First-principles data

## Y6Si2PTe3 (space group C2/m), neutral interstitial C, cell size N_atoms = 36
r²SCAN+SOC results
density of states N(E) averaged over approximately EF ± 0.4 eV: 0.222 states/eV per atom

## In3Al2P2As3 (space group Imm2), (100) surface, 8.2 Å film
LDA results
ionization potential (IP): 5.2 eV

## LiYbPb, (11-20) film, about 10 Å thick, with Ag for the outermost Li
PBEsol results
mean nearest-neighbor separation: 2.911 Å
distance between the outermost atomic planes: 7.551 Å
substituent–host nearest-neighbor distance in the film: 2.836 Å

## PdAg4Sn(010) surface (space group C2/m), thickness t = 8.5 Å
LDA (VWN) results
remark: doubtful: it includes the strain energy of another functional's geometry
E_surf: 1.2 J/m^2

## Pd2P (space group Cmc21), Te substituting for P (9-fold site), 25% Te
BEEF-vdW results
density of states N(E) averaged over approximately EF ± 0.4 eV: 0.357 states/eV per atom

## CaScS2 (space group R-3m), neutral vacancy on the Sc sublattice, cell size N_atoms = 28
r²SCAN results
density of states N(E) averaged over approximately EF ± 0.4 eV: 0.349 states/eV per atom

## Sc4PtNi2Au(11-20) surface (space group R-3m), thickness t = 4.6 Å
r²SCAN results
computed E_gap: 0.0 eV

## Ag3Cu2(110) surface (space group P4mm), thickness t = 4.0 Å
r²SCAN results
remark: doubtful
E_vac − EF: 4.5 eV

## FePdMnNi (space group C2/m)
PBEsol+DMFT results
max. long-lived d moment (PM state): 2.781 Bohr magnetons
largest instantaneous d-shell magnetic moment: 3.190 Bohr magnetons

## Ga2PSb (space group P1)
HSE06 results
computed widest band gap in the vicinity of the Fermi level: 1.051 eV
computed electronic gap between occupied and empty levels: 1.051 eV

## Al8N7P (space group Cm), neutral vacancy on the N sublattice (site 6 of 7), cell size N_atoms = 32
PBEsol results
remark: doubtful: the moment doesn't fit the electron count, so bands are partly filled on this k-mesh
total spin magnetic moment of the cell: 0.750 Bohr magnetons
maximum local spin moment: 0.042 Bohr magnetons

## In4Al4P5Sb3 (space group Pm), neutral Sb-on-P antisite (site 5 of 5), 64-atom cell, chemical potentials of the pure elements
PBEsol results
formation energy E_f: 0.7 eV